When a Si dangling bond (backed by three O) near the interface of SiO2 on Si0.5Ge0.5(001) strained to Si (3.6 Å into the amorphous SiO2 from interface 2, total charge 0, reaction: Si• + H2S → Si-SH + H) is calculated with RPBE (remark: one path at one site in one model; an end point may not be fully relaxed; not checked against measurements), the energy of the initial state relative to the neutral dangling bond alone and H2S in the gas is 0.37 eV and the energy of the final state relative to the neutral dangling bond alone and H2S in the gas is 0.68 eV.